DFT results

Compound; Case; Theory; Remark; On-site force constant of Al (softest direction) [eV/Å²]; On-site force constant of Al (intermediate direction) [eV/Å²]; On-site force constant of Al (stiffest direction) [eV/Å²]
4H-SiC; substitutional aluminum impurity at the carbon site, 4H polytype, C(h) site, +4 charge state, 1 unpaired electron, off-site Al akin to an interstitial adjacent to a vacancy; DFT (PBEsol); "rough, as its electronic state depends on the k-points; sensitive to a small gap between the defect's levels"; 12.9; 20.1; 21.2
cassiterite (SnO₂); substitutional aluminum impurity at the tin site, neutral charge state with 1 unpaired electron; hybrid DFT (HSE06); -; 12.1; 14.8; 17.5